{"compound": "amorphous SiO2 surface with 1.4 free OH/nm²", "system": "etch step (*O)SiF3 + HF(g) → *OH + SiF4(g) (HF breaking the last Si-O back bond; once the site has reacted with 2 HF), reacting Si initially has nearest neighbors F at 1.56, 1.57 and 1.58 Å and O at 1.59 Å and loses its bond to the one at 1.59 Å, 1.45 nm² cell", "method": "RPBE//r²SCAN+rVV10", "remark": "r2SCAN+rVV10 missed its lab check on barriers; one patch of a glass that a learned potential made; one site of one small amorphous model; the surface is metastable, as it has a lower form", "energy barrier from the adsorbed reactants to the transition state [eV]": 1.08, "barrier height relative to the separated reactants [eV]": 1.12, "transition-state energy relative to the adsorbed products [eV]": 1.04, "ΔE_overall (maximum of later-state minus earlier-state energy, incl. desorption) [eV]": 1.12}
{"compound": "hydroxylated monoclinic ZrO2(-111) with 4.5 bridging OH/nm²", "system": "reaction O-H* + SiMe3(NMe2) → O-SiMe3* + HNMe2 (first ligand exchange), periodic surface cell, 1.33 nm²", "method": "ωB97M-V//r²SCAN+rVV10", "remark": "r2SCAN+rVV10 missed its lab check on barriers", "activation barrier from the adsorbed state [eV]": 0.53, "transition state energy with respect to the isolated reactants [eV]": -0.35, "barrier for the back reaction of the adsorbed products [eV]": 1.19, "ΔE‡_overall, largest rise from any state to a subsequent one, desorption step included [eV]": 0.53}
{"compound": "hydrogen-passivated germanium (001) surface with 2×1 periodicity", "system": "reaction Si3H8(g) + H* → SiH3* + Si2H6(g) (exchange with a surface group; the molecule's Si atom gives one of its own H atoms to the leaving group, and takes the surface's) at a surface Ge atom, periodic surface cell, 2.56 nm²", "method": "RPBE//r²SCAN+rVV10", "remark": "not checked against measurements; a higher saddle may lie on the way", "activation barrier from the adsorbed state [eV]": 1.58, "transition state energy with respect to the isolated reactants [eV]": 1.99, "barrier for the back reaction of the adsorbed products [eV]": 1.97, "ΔE‡_overall, largest rise from any state to a subsequent one, desorption step included [eV]": 1.99}
{"compound": "amorphous Si3N4 with 4.3 NH2 and 4.3 NH per nm², carrying the product of Ru(dmbd)(CO)3 → Ru(dmbd)(CO)2* + CO", "system": "reaction Ru(dmbd)(CO)2* + H2 → Ru(dmbd)(CO)(H2)* + CO (with the co-reactant's H-H bond parted), simulation cell cross-section 1.16 nm²", "method": "r²SCAN+rVV10", "remark": "not checked against measurements; its edge-sharing tetrahedra may be unusually reactive; one patch of a glass that a learned potential made; the ligand could probably leave far faster unaided; the slab has a lower form", "Ea from the adsorbed state [eV]": 2.04, "TS energy relative to separated reactants [eV]": 1.96}
{"compound": "amorphous AlN", "system": "reaction Al-N + NH3 → Al-NH2 + H-N of one molecule with one Al-N bond, at one 1.84 Å bond picked as typical, with the attacked Al bonded to 4 N, and the leaving N to 4 Al at angles of 85°, 126° and 129° to the bond", "method": "rev-vdW-DF2 on r²SCAN+rVV10 geometries", "remark": "barely checked against measurements; a learned potential made the glass; other bonds change too; probably about 0.2 eV too low, to judge by coupled cluster on molecules; the search is unsure in glasses with a metal; the attacked bond doesn't fully break", "Ea (from the molecule's lowest state next to the bond) [eV]": 0.70}
{"compound": "bare Mo(110)", "system": "reaction C2H3O* → CH3* + CO* at a full inhibitor layer of acetic acid (bound by AcOH → C2H3O* + O* + ½ H2; 3.9 per nm²), 1.54 nm² cell", "method": "optB88-vdW//r²SCAN+rVV10", "remark": "r2SCAN+rVV10 missed its lab check on layers' densities and losses", "activation energy Ea [eV]": 1.32}
{"compound": "Al2O3 (amorphous, 7.2 surface F per nm²)", "system": "reaction MoF6 → MoF5* + F*, simulation cell cross-section 1.11 nm²", "method": "ωB97M-V//r²SCAN+rVV10", "remark": "r2SCAN+rVV10 missed its lab check on barriers; a lower, reacted state exists; includes a rearrangement of the surface; one patch of a glass that a learned potential made; the slab has a lower form", "Ea from the adsorbed state [eV]": 0.09}
{"compound": "W(110) at a terrace loading of 0.9 Cl/nm²", "system": "etch step *WO2Cl + *Cl → WO2Cl2(g) (the W is an adatom, and takes Cl from the terrace), 1.13 nm^2 surface supercell", "method": "r²SCAN+rVV10", "remark": "not checked against measurements; a higher saddle may lie on the way", "activation energy from an intermediate [eV]": 0.83, "barrier for the reverse step, starting from an intermediate [eV]": 0.25, "max_(i<j) (Ej − Ei) along the reaction path, including desorption [eV]": 5.33}
{"compound": "4H-SiC(0001), with one H on each top Si atom", "system": "etch step (*C)3SiF + HF(g) → (*C)2SiF2 + *CH (HF breaking the Si-C back bond), 0.98 nm² cell", "method": "RPBE//r²SCAN+rVV10", "remark": "r2SCAN+rVV10 missed its lab check on barriers; on the hexagonally stacked one of this polytype's two terraces", "energy barrier from the adsorbed reactants to the transition state [eV]": 2.92, "barrier height relative to the separated reactants [eV]": 2.84, "ΔE‡_rev [eV]": 1.43}
{"compound": "Si(100)-(2×1), with one OH and one H on each dimer, and every OH on the same side of the row", "system": "reaction O-H* + MoO2Cl2 → O-MoO2Cl* + HCl (first ligand exchange), 1.18 nm² cell", "method": "HSE06-D3(BJ)//r²SCAN+rVV10 with a CCSD(T) cluster correction", "remark": "r2SCAN+rVV10 missed its lab check on barriers", "activation barrier from the adsorbed state [eV]": 0.70, "barrier for the back reaction of the adsorbed products [eV]": 0.19, "ΔE‡_overall, largest rise from any state to a subsequent one, desorption step included [eV]": 0.70}
{"compound": "TiN(100) surface, no adsorbates or surface termination groups", "system": "reaction RuO4 → RuO3* + O* (dissociative adsorption), periodic surface cell, 1.16 nm²", "method": "RPBE//r²SCAN+rVV10", "remark": "r2SCAN+rVV10 missed its lab check on barriers; a higher saddle may lie on the way; other bonds change too; the saddle covers only a later part of the step", "activation barrier relative to the start of the reaction pathway [eV]": 1.79, "transition state energy with respect to the isolated reactants [eV]": -4.18, "backward reaction barrier [eV]": 1.15}
{"compound": "a-HfO2 with a surface OH coverage of 6.7 per nm²", "system": "reaction OH* + SiMe3(NHSiMe3) → hmds* + H2O (SiMe3(NHSiMe3) = hexamethyldisilazane), simulation cell cross-section 1.19 nm²", "method": "optB88-vdW//r²SCAN+rVV10", "remark": "r2SCAN+rVV10 missed its lab check on barriers; one patch of a glass that a learned potential made", "Ea from the adsorbed state [eV]": 1.18, "TS energy relative to separated reactants [eV]": -0.03}
{"compound": "Si0.5Ge0.5(100)-(2×1) with one F per dimer atom", "system": "etch step (*Ge)(*Si)SiF2 + HF(g) → (*Si)SiF3 + *GeH (HF breaking the Si-Ge back bond; once the site has reacted with 1 F2), starting site geometry: one Si bound to F (1.59 Å), F (1.59 Å), Si (2.34 Å) and Ge (2.38 Å), cell area: 1.22 nm²", "method": "RPBE//r²SCAN+rVV10", "remark": "r2SCAN+rVV10 missed its lab check on barriers; one random arrangement of the alloy", "intrinsic activation energy (relative to the adsorbed reactant) [eV]": 1.44, "TS energy relative to separated reactants [eV]": 1.36, "backward reaction barrier [eV]": 1.80}
{"compound": "pristine Ru(0001)", "system": "reaction C6H17N2Si* + H2O → SiMe2(NMe2)2 + OH* at a full inhibitor layer of bis(dimethylamino)dimethylsilane (bound by SiMe2(NMe2)2 → SiC6H17N2* + ½ H2; 1.9 per nm²), simulation cell cross-section 1.57 nm²", "method": "RPBE//r²SCAN+rVV10", "remark": "r2SCAN+rVV10 missed its lab check on layers' densities and losses; the reference surface relaxed to a lower form", "Ea from the adsorbed state [eV]": 0.91, "TS energy relative to separated reactants [eV]": 1.15, "final-state energy with products adsorbed, relative to reactants at infinite separation [eV]": 0.37, "ΔE_rxn (separated reactants → separated products) [eV]": -1.75, "energy of desorption of the volatile product [eV]": -2.12}
{"compound": "Cu2O(100) model of the Cu native oxide, with 5.6 bridging OH sites per nm²", "system": "reaction SiMe2(NMe2)2 → SiMe2(NMe2)* + NMe2* (with further changes of bonds; SiMe2(NMe2)2 = bis(dimethylamino)dimethylsilane), simulation cell cross-section 1.43 nm²", "method": "optB88-vdW//r²SCAN+rVV10", "remark": "r2SCAN+rVV10 missed its lab check on barriers; the saddle covers only part of the step", "Ea from the adsorbed state [eV]": 1.59, "TS energy relative to separated reactants [eV]": 0.49}
{"compound": "H-covered diamond(001)-2×1", "system": "reaction H(g) + H* → H2(g) (abstraction by a radical) at a surface C atom, periodic surface cell, 1.01 nm²", "method": "ωB97M-V//r²SCAN+rVV10", "remark": "r2SCAN+rVV10 missed its lab check on barriers", "activation barrier from the adsorbed state [eV]": 0.31, "transition state energy with respect to the isolated reactants [eV]": 0.39, "barrier for the back reaction of the adsorbed products [eV]": 0.34, "ΔE‡_overall, largest rise from any state to a subsequent one, desorption step included [eV]": 0.39}
{"compound": "clean Ge(001)-2x1", "system": "reaction Al (second layer) + Ge (top layer) → Al (top layer) + Ge (second layer) (direct exchange between the top two layers; the two bonded atoms swap places directly, with no adatom or vacancy to help), periodic surface cell, 2.56 nm²", "method": "rev-vdW-DF2//r²SCAN+rVV10", "remark": "not checked against measurements; its electronic state is in doubt", "barrier height [eV]": 0.88, "backward reaction barrier [eV]": 1.20}
{"compound": "clean anatase TiO2 (101) slab", "system": "etch step (*Cl)2(*O)(*OH)TiCl2 → the surface without it + TiCl4(g) (TiCl4 leaving; once the site has reacted with 4 HCl), 1.16 nm^2 surface supercell", "method": "r²SCAN+rVV10", "remark": "not checked against measurements; the saddle covers only part of the step; the saddle may be that of another motion", "activation energy barrier [eV]": 1.22, "ETS − E_products(ads) [eV]": 0.07, "max_(i<j) (Ej − Ei) along the reaction path, including desorption [eV]": 1.82}
{"compound": "amorphous phase of MgSiO3", "system": "reaction Mg-O + H2O → Mg-OH + H-O of one molecule with one Mg-O bond, at one 1.91 Å bond chosen for a low-lying TS, where the attacked Mg has 5 O neighbors and the leaving O has 1 Si and 2 Mg, at 88° and 170° to the bond", "method": "rev-vdW-DF2 on r²SCAN+rVV10 geometries", "remark": "barely checked against measurements; a learned potential made the glass; other bonds change too; probably about 0.2 eV too low, to judge by coupled cluster on molecules; the search is unsure in glasses with a metal; includes the molecule's move from another atom, where it may react more easily; the attacked bond doesn't fully break", "Ea (from the molecule's lowest state next to the bond) [eV]": 0.50}
{"compound": "unpassivated clean Al0.25Ga0.75N(10-10) surface", "system": "reaction Ga(CH3)3(g) → Ga(CH3)2* + CH3* (dissociative adsorption; Ga(CH3)2 goes to the N atom and CH3 to the Ga atom) at two bonded surface atoms (bare Ga and bare N), periodic surface cell, 1.29 nm²", "method": "r²SCAN+rVV10", "remark": "this method missed its lab check on barriers; no saddle was found; one random arrangement of the alloy; the barrier from the intact adsorbed state is unknown", "activation barrier relative to the start of the reaction pathway [eV]": 0.00}
{"compound": "a-MoO3 with 4.1 OH/nm² (Mo native oxide model)", "system": "reaction O-H* + RuO4 → O-RuO3(OH)*, simulation cell cross-section 1.46 nm²", "method": "optB88-vdW//r²SCAN+rVV10", "remark": "r2SCAN+rVV10 missed its lab check on barriers; from a constrained structure, not a true saddle; one patch of a glass that a learned potential made", "Ea from the adsorbed state [eV]": 0.85, "TS energy relative to separated reactants [eV]": 0.30}
{"compound": "H-terminated GaN(0001)", "system": "reaction InCH3(g) + H* → InH(CH3)* (insertion in a surface bond) at a surface Ga atom, θ_H = 0.75 ML, cell area 1.05 nm²", "method": "r²SCAN+rVV10", "remark": "not checked against measurements", "activation barrier from the adsorbed state [eV]": 1.71, "transition state energy with respect to the isolated reactants [eV]": -0.65}
{"compound": "pristine Cu(111)", "system": "reaction SiMe3(NHSiMe3) → hmds* + H* (by N-H scission; SiMe3(NHSiMe3) = hexamethyldisilazane), simulation cell cross-section 0.88 nm²", "method": "r²SCAN+rVV10", "remark": "this method missed its lab check on barriers; crowded by its periodic images", "Ea from the adsorbed state [eV]": 1.72, "TS energy relative to separated reactants [eV]": 0.90}
{"compound": "clean Si(001)-(2×1) with one top-layer P neighbour that is not bonded to the reaction site, at the nearest like site", "system": "reaction SiH2Cl2(g) → SiHCl2* + H* (dissociative adsorption) at the two atoms of one dimer (bare Si and bare Si), periodic surface cell, 2.36 nm²", "method": "rev-vdW-DF2//r²SCAN+rVV10", "remark": "r2SCAN+rVV10 missed its lab check on barriers", "activation barrier from the adsorbed state [eV]": 0.34, "transition state energy with respect to the isolated reactants [eV]": -0.13, "backward reaction barrier [eV]": 2.09, "energetic span δE, max(Ej − Ei) with state j after state i [eV]": 0.34}